First-principles data

lead chloride, 2D sheet
functional: PET-OMAD-S (machine-learned potential)
mean 2D Young's modulus: 14.02 N/m

Ge2VSbTe5 (No. 156)
functional: rev-vdW-DF2
near-Fermi-level density of states (DOS, window half-width ≈ 0.2 eV): 0.443 states/eV per atom
spin polarisation in the vicinity of the Fermi level: 90.17 %
largest local spin magnetic moment μ_spin: 2.104 Bohr magnetons

ordered Ta0.2Nb0.8As (No. 12)
functional: rSCAN
calculated energy gap: 0.00 eV

Nb2VN3 (No. 71), at a pressure of 3 GPa
functional: GGA-PBEsol
volume per atom: 9.8 Å^3/atom

Al4TeSeS2 (No. 156)
functional: PBE+D3(BJ)
incompressibility: 32 GPa

LuSbO4 (P21212)
functional: SCAN
volume per atom: 12.4 Å^3/atom

InGaAsSb (Pmm2), -0.75% biaxial strain in the (010) plane
functional: DFT-LDA
energy relative to the unstrained structure: 1.105 meV per atom
average in-plane stress (tensile positive): -0.860 GPa

KNaBeF4 (No. 173)
functional: HSE06@PBE
calculated energy gap: 8.45 eV

GaAlPSb (R3m), -1.5% biaxial strain in the (10-10) plane
functional: HSE
remark: doubtful: the step to a band edge, which was taken from another method's bands, may not hold here
calculated Eg (direct): 0.994 eV

Ge3SiO8 (R-3), -3% biaxial strain in the (10-10) plane
functional: DFT-LDA
energy relative to the unstrained structure: 31.60 meV per atom
average in-plane stress (tensile positive): -21.65 GPa

SnSi3C2Ge2 (No. 25), +1.2% biaxial strain parallel to (100)
functional: GGA-PBEsol
near-Fermi-level density of states (DOS, window half-width ≈ 0.2 eV): 0.231 states/eV per atom
energy relative to the unstrained structure: 2.896 meV per atom
average in-plane stress (tensile positive): 2.373 GPa

WReSe3Te (No. 156)
functional: rev-vdW-DF2
calculated energy gap: 0.00 eV